Computed values

| crystal | symmetry | case | theory | remark | isotropic part of the zinc-67 hyperfine coupling [MHz] | Zn-67 anisotropic HFCC A_dip (A∥ = A_iso + 2A_dip) [MHz] |
|---|---|---|---|---|---|---|
| wurtzite GaN | - | complex formed by a Zn dopant on a Ga site and a Be dopant on a Ga site, charge -1, spin 1/2, about C1 symmetry, nucleus: Zn with 4 N at 1.97 to 2.30 Å, part of the defect, 2.3 Å from the atom with the most spin | DD-PBE0 on HSE06 geometries | the isotropic part lacks core polarization | -42.8 | 6.89 |
| wurtzite AlN | - | complex formed by a Zn dopant on an Al site and a Ca dopant on an Al site, charge +1, spin 3/2, about Cs symmetry, nucleus: Zn with 4 N at 1.97 to 2.07 Å, part of the defect, 3.96 Å from the atom with the most spin | HSE06 | a state with opposed spins is lower; the ground state is unsure; the isotropic part lacks core polarization | -13.1 | 2.10 |
| alpha-Al2O3 | R-3c, #167 | complex formed by a Zn dopant on an Al site and a La dopant on an Al site, charge 0, spin 1/2, about C1 symmetry, nucleus: Zn with 4 O at 1.88 to 2.06 Å, part of the defect, 2.43 Å from the atom with the most spin | r2SCAN on HSE06 geometries | the isotropic part lacks core polarization | -8.99 | -1.48 |
| wurtzite ZnO | - | complex formed by an O vacancy and a Cu dopant on a Zn site, charge 0, spin 1/2, about Cs symmetry, nucleus: Zn with 4 O at 1.96 to 2.00 Å, 3.22 Å from the atom with the most spin, mean of 2 alike | DD-PBE0 on HSE06 geometries | this charge is never the stable one; the isotropic part lacks core polarization | -1.66 | -0.27 |
| beta-Ga2O3 | - | complex formed by interstitial Li and a Zn dopant on a Ga site, charge +2, spin 1, on the Ga site with 4 O at a mean 1.84 Å, about Cs symmetry, nucleus: Zn with 4 O at 1.80 to 2.08 Å, 1 Ga at 2.50 Å and 1 Li at 2.50 Å, part of the defect, 2.99 Å from the atom with the most spin | HSE06 | the isotropic part lacks core polarization | 0.15 | 0.08 |
| zinc-blende GaAs | - | complex formed by a Zn dopant on a Ga site and a Ga-on-As antisite defect, charge 0, spin 1/2, about Cs symmetry, nucleus: Zn with 3 As at 2.39 to 2.40 Å, part of the defect, 3.13 Å from the atom with the most spin | DD-PBE0 on HSE06 geometries | probably depends on the cell's size; the isotropic part lacks core polarization | -2.46 | -0.33 |
| diamond cubic Si | - | complex formed by a Zn substitutional and a Se substitutional, charge +1, spin 1/2, about Cs symmetry, nucleus: Zn with 3 Si at 2.33 to 2.40 Å and 1 Se at 2.62 Å, part of the defect, 2.4 Å from the atom with the most spin | PBEsol on HSE06 geometries | probably depends on the cell's size; the isotropic part lacks core polarization | -5.27 | 6.38 |
| rutile GeO2 | P42/mnm | Zn on Ge's site, charge -1, spin 1/2, about D2h symmetry, nucleus: Zn with 6 O at 1.95 to 2.02 Å, part of the defect and with the most spin | HSE06 | the isotropic part lacks core polarization | -70.2 | -25.2 |